the transition state of the gas-phase ligand exchange HfCl4 + In(CH3)3 → Hf(CH3)Cl3 + In(CH3)2Cl, singlet path, step 2 of 2 | ωB97X-D3(BJ) | Hf-Cl bond length (bond that breaks during the reaction) 2.66 Å | Mayer bond index of the Hf-Cl bond that the reaction cleaves 0.46 | In-C bond length (bond that breaks during the reaction) 3.26 Å | Mayer bond index of the In-C bond that the reaction cleaves 0.08 | r_Hf–C (bond formed during the reaction) 2.22 Å | Mayer bond order of the new Hf–C bond made by the reaction 1.03